First-principles data

Formula	Space group	System	Functional	Remark	Defect formation energy [eV]
SnZrS$_3$Se	P3m1	neutral point defect S$_{\mathrm{i}}$, 24-atom cell, from the pure elements	PBE+D3(BJ)	-	0.90
MnS	R-3m	neutral C interstitial, 28-atom cell, Mn-rich	PET-OMat-S (machine-learned potential)	-	2.91
ordered MoSe$_{1.75}$Te$_{0.25}$	Pm	neutral point defect V$_{\mathrm{Mo}}$ (site 2 of 4), 24-atom cell, from the pure elements	PBE+D3(BJ)	-	4.64
AlIn$_2$P$_2$As	Imm2	neutral point defect V$_{\mathrm{As}}$, 30-atom cell, from the pure elements	LDA	doubtful: it includes the strain energy of another functional's geometry	3.56
ordered Si$_{0.5}$Ge$_{2.5}$N$_4$	Pm	neutral point defect V$_{\mathrm{Ge}}$ (site 3 of 5), 28-atom cell, from the pure elements	PBE	-	8.74
AlAgRbKF$_6$	F$\bar{4}$3m	neutral point defect V$_{\mathrm{F}}$, 40-atom cell, from the pure elements	r2SCAN	doubtful: it includes the strain energy of another functional's geometry	5.66
ordered WS$_{0.5}$Se$_{1.5}$	P3m1	neutral point defect V$_{\mathrm{S}}$, 24-atom cell, from the pure elements	PET-MAD-S 1.6+D3(BJ) (machine-learned potential)	-	4.17
NbRuO$_4$	Cmmm	neutral point defect V$_{\mathrm{O}}$ (next to 1 Nb and 2 Ru), 24-atom cell, from the pure elements	PBE	doubtful: it includes the strain energy of another functional's geometry	3.50
Hf2TaC3	P-3m1	neutral C vacancy (next to 3 Hf and 3 Ta), 24-atom cell, from the pure elements	PET-MAD-S 1.6 (machine-learned potential)	-	1.51
ordered W$_{0.5}$Mo$_{0.5}$N	P3m1	neutral point defect C$_{\mathrm{i}}$, 32-atom cell, from the pure elements	r2SCAN	-	7.94
GST124	R$\bar{3}$m	neutral point defect Ge$_{\mathrm{Te}}$ (next to 3 Sb and 3 Te), 28-atom cell, from the pure elements	PET-OMat-S (machine-learned potential)	-	-0.06
ZrTaC2	P4/mmm	neutral C vacancy (next to 2 Ta and 4 Zr), under -1.6% of biaxial strain in the (001) plane, 32-atom cell, from the pure elements	SevenNet-0 (machine-learned potential)	-	0.88
HfZr2TiO8	I-4	neutral Cu interstitial, 24-atom cell, from the pure elements	SevenNet-0 (machine-learned potential)	-	3.81
ordered AlP$_{0.75}$Sb$_{0.25}$	Cm	neutral point defect Al$_{\mathrm{i}}$, 32-atom cell, from the pure elements	LAK	doubtful: it includes the strain energy of another functional's geometry	4.13
HfZrSi2O8	I-4m2	neutral O vacancy (site 1 of 2), 36-atom cell, from the pure elements	PBE	-	5.64
Mo$_2$VNbS$_8$	P$\bar{6}$m2	neutral vanadium self-interstitial, 36-atom cell, from the pure elements	rVV10	-	-0.92